First-principles data

Compound  Symmetry  Functional  Electronic contribution to the dielectric constant  Lowest optical phonon frequency at Γ [1/cm]  Highest optical phonon frequency for q → 0 including the nonanalytic term [1/cm]
AlCuLi2Sb2  P-4m2, tetragonal  DFT-HSE06  13.66  84  345